Simulation summary

1. RhGa5 [Cmcm]: r2SCAN nearest neighbours (Rh–Ga) 2.52 Å, nearest neighbours (Ga–Ga) 2.56 Å
2. Ge$_3$La$_3$Zn$_2$ [Cmcm, No. 63]: r2SCAN magnetisation 0.056 T, spin polarisation at Fermi level 6 %
3. F$_8$K$_2$PuSr [I$\bar{4}$m2, No. 119]: r2SCAN+U electrons per atom (filled shells, F 2p) 5.6, band centre from the valence band top (filled shells, F 2p) -2.35 eV
4. BaCo2SbF8 [P-1]: HSE06 calculated gap of one spin 4.65 eV
5. Mo$_3$Ta [P2$_1$/m, No. 11]: r2SCAN field gradient Vzz (Ta) 0.88 ×10²¹ V/m², field gradient's asymmetry (Ta) 0.96, quadrupole coupling size (Ta) 67.7 MHz, highest NQR line (Ta) 13.1 MHz
6. La2AuO4 [I4/mmm]: r2SCAN states at the Fermi level per eV per atom of its element (La 5d) 0.002, states at the Fermi level per eV per atom of its element (La 4f) 0.001, states at the Fermi level per eV per atom of its element (Au 5d) 0.19, states at the Fermi level per eV per atom of its element (O 2p) 0.038
7. La$_3$O$_6$Sc [Cmc2$_1$, No. 36]: r2SCAN shear modulus 46.4 GPa, Young's modulus 123 GPa, Poisson ratio 0.32, density 5.68 g/cm³, hydrostatic bulk modulus 116 GPa, universal anisotropy index 0.38
8. GaPdTm [Pnma, No. 62]: r2SCAN nearest neighbours (Pd–Ga) 2.57 Å, nearest neighbours (Tm–Pd) 2.87 Å
9. As$_2$PtSe$_3$Y$_6$ [C2/m, No. 12]: r2SCAN unscreened plasma energy of free electrons 2.51 eV, least unscreened plasma energy over polarisations 1.86 eV, lowest plasmon 15.94 eV, sunlight absorbed by an opaque piece 60 %, daylight through a 10 nm film 63 %, width of hyperbolic range 0.00 eV
10. FeO$_{11}$P$_3$Si [R$\bar{3}$c, No. 167]: r2SCAN+U shear modulus 39.6 GPa, Young's modulus 95.2 GPa, Poisson ratio 0.20, density 2.99 g/cm³, hydrostatic bulk modulus 50.7 GPa, universal anisotropy index 0.85
11. Y2TiRh4P3 [P-4m2]: r2SCAN absorption of a small sphere in water (400 to 700 nm) 11 μm²/μm³, absorption of a small sphere in water (700 to 1350 nm) 5.1 μm²/μm³
12. C14H10N4 [P-1]: r2SCAN with spin–orbit coupling r2SCAN gap with the coupling 2.46 eV